First-principles data

r2SCAN meta-GGA predicts that Fe4Co2SiGe in P-4m2 (1 + 1 superlattice) has a refractive index at 589 nm of 3.263 and a refractive index at 193 nm of 2.173. r2SCAN meta-GGA gives Hf2Ga in I4/mcm a refractive index at 589 nm of 2.790 and an extinction coefficient at 193 nm of 2.209. r2SCAN meta-GGA gives Cu3Sn in P63/mmc (remark: doubtful: two programs disagree under PBEsol) a refractive index at 589 nm of 2.992 and an extinction coefficient at 589 nm of 3.959. DFT (PBEsol) predicts that BaSiGe in P2/m ((1+1) SL) (remark: doubtful: two programs disagree under PBEsol) has a refractive index at 589 nm of 3.541. DFT (PBEsol) predicts that NbVCr4 in F-43m ((1+1) SL) (remark: doubtful: two programs disagree under PBEsol) has a refractive index at 589 nm of 4.667 and an extinction coefficient at 589 nm of 5.155. mTASK predicts that Ge2STe in Pm (remark: doubtful) has a refractive index at 589 nm of 3.827. r2SCAN meta-GGA predicts that BaAu2Al2 in P4/nmm (remark: doubtful) has a refractive index at 589 nm of 2.121. DFT (PBEsol) predicts that PtMn2Ni2 in P4/m ((1+1) SL) (remark: doubtful: two programs disagree under PBEsol) has a refractive index at 589 nm of 3.253.